{"compound": "cubic Ce₂FeZn₆", "space_group": "Fm3̄m", "method": "r2SCAN", "atomic volume [Å^3/atom]": 19.1}